Computed values

a Ga dangling bond (backed by three As) with added OH near the interface of Al2O3 on In0.5Ga0.5As(110) (0.8 Å into the In0.5Ga0.5As from interface 2, the lower (110) face of In0.5Ga0.5As against Al2O3) was studied in HISS (remark: one site in one model; the site was built around H, so may be tight; a lower structure may be missing; the passivant also bonds to other atoms; includes a wider rearrangement of the stack; not checked against measurements), where its passivation reaction energy (negative if exothermic) exchanging atoms with O2 molecules and H2 molecules (Fermi level at mid-gap of In0.5Ga0.5As) equals -4.08 eV and its passivation reaction energy (negative if exothermic) from H2O, releasing 1/2 H2 (Fermi level at mid-gap of In0.5Ga0.5As) equals -1.33 eV.